With HSE06 (relaxed in HSE06), we obtain for an O vacancy filled by one H in amorphous In2O3 (150-atom simulation cells) (remark: a learned potential made the glass; not checked against measurements; only 5 of 12 sites gave a value; in r2SCAN it would probably ionise first at some sites) a σ(E_m,min) over sites, metal-bound H → OH, q = +1 of 0.30 eV. Calculations on oxygen interstitial defect in a-In-Zn-O, In/Zn = 1/3 with HSE06 (relaxed in HSE06) (remark: a learned potential made the glass; not checked against measurements; it may sooner change its charge at some sites; a lower hop is often missed) yield a standard deviation over sites of the lowest single-hop barrier (charge -2, the spare oxide ion moves on) of 0.30 eV. Calculations on interstitial F in a-InGaZnO4 at a reduced density of 5.24 g/cm³ with r2SCAN (remark: a learned potential made the glass; not checked against measurements; a lower hop is often missed; one hop doesn't show how mobile it is) yield a SD of the lowest hop barrier over sites, F hopping at charge -1 of 0.44 eV. Calculations on fluorine interstitial defect in a-Ga-Zn-O, Ga/Zn = 1/5 with HISS (remark: a learned potential made the glass; not checked against measurements; a lower hop is often missed; one hop doesn't show how mobile it is) yield a SD of the lowest hop barrier over sites, F hopping at charge -1 of 0.35 eV.